Calculated properties

When the neutral v_Fe defect (6-fold site) in rhombohedral FeCo2 (R3m) (24-atom cell, Fe-rich growth conditions) is calculated with HSE06 (remark: doubtful: it includes the strain energy of another functional's geometry), the defect formation enthalpy ΔH_f is -0.68 eV.

When the neutral v_Nb defect in cubic Nb6MoSn (Pm-3) (32-atom cell, chemical potentials of the pure elements) is calculated with r²SCAN+D3(BJ), the defect formation enthalpy ΔH_f is 3.49 eV.

When a neutral Te vacancy (site 3 of 3) in ZrMoSeTe3 (P3m1) (24-atom cell, from the pure elements) is calculated with r²SCAN+rVV10, the defect formation enthalpy ΔH_f is 1.57 eV.

When the neutral v_Ti defect in cubic TiMnRhSn (F-43m) (32-atom cell, chemical potentials of the pure elements) is calculated with MACE-MPA-0+D3(BJ) (machine-learned potential), the defect formation enthalpy ΔH_f is 2.66 eV.